Computed values

Calculations on Zr at the hcp Ru Σ13 (314̄0)[0001] symmetric tilt boundary (solute coverage of one atom per 0.83 nm²) with r²SCAN (remark: not checked against measurements; the host has moments that may be an artifact) yield a surface binding energy of the solute relative to a substitutional site in bulk Ru, negative for binding, at the most stable site on either fracture surface of -1.90 eV.